Computed values

DFT-r2SCAN gives Nb solute atom at the [001] symmetric tilt Σ5 (210) grain boundary in face-centred cubic Rh (solute on the Rh site 1.2 Å away from the interface plane, boundary area of 0.81 nm² per solute atom) (remark: this method missed its lab check) a ΔE_seg (bulk Rh substitutional reference, negative = exothermic segregation) of -0.02 eV. RPBE predicts that Nb at the coincidence interface of Rh(111) with Ta-terminated WC-type TaN(0001) (one solute atom per 1.00 nm², matched at 16:13 surface cells, rotated by 13.9°, TaN strained by 1.5% and 1.5%) (remark: not checked against measurements; an idealized interface, with no sites tried inside the TaN) has an E_seg,min (from a bulk Rh substitutional site, negative if bound) of 0.14 eV. DFT-r2SCAN predicts that Ru at the coherent interface of Rh(111) with Ru(0001) (on the Rh site 1.1 Å from the interface, 1 solute atom per 0.75 nm², 1:1 surface cell match, 0° rotation, Ru strained by -0.6% and -0.6%) (remark: not checked against measurements; an idealized interface, with no sites tried inside the Ru) has a ΔE_seg (bulk Rh substitutional reference, negative = exothermic segregation) of 0.01 eV. DFT-r2SCAN predicts that P at the coincidence interface of Rh(111) with bcc Ta(110) (one solute atom per 0.75 nm², matched at 6:5 surface cells, rotated by 19.5°, Ta strained by -0.4% and -2.4%) (remark: not checked against measurements; an idealized interface, with no sites tried inside the Ta) has an E_seg,min (from a bulk Rh substitutional site, negative if bound) of -0.87 eV. DFT-r2SCAN gives tantalum at the coincidence-lattice interface of rhodium (111) with the nitrogen-terminated (111) face of TiN (on the most loosely packed Rh site, 1.00 nm²/solute, 16:13 matched surface cells, rotated 13.9°, TiN strained by -0.4%/-0.4%) (remark: not checked against measurements; an idealized interface, with no sites tried inside the TiN) a ΔE_seg (bulk Rh substitutional reference, negative = exothermic segregation) of -0.11 eV. r²SCAN+rVV10 gives Ru at the Rh(111)/bilayer graphene coincidence interface (solute on the most open Rh site, 0.81 nm² per solute atom, 13:16 surface-cell match, 13.9° rotation, graphene strain -1.6% and -1.6%) (remark: not checked against measurements; an idealized interface, with no sites tried inside the graphene) a ΔE_seg (bulk Rh substitutional reference, negative = exothermic segregation) of 0.30 eV. DFT-r2SCAN gives Si at the Rh(111)/α-quartz SiO2(0001) coincidence interface with O-terminated SiO2 (one solute per 0.81 nm² of interface, lattice-matched at 13:4 surface cells with a 13.9° twist, mismatch strain of -1.5% and -1.5% taken up by SiO2) (remark: not checked against measurements; an idealized interface, with no sites tried inside the SiO2; may depend strongly on the coverage) an E_seg,min (from a bulk Rh substitutional site, negative if bound) of -2.99 eV.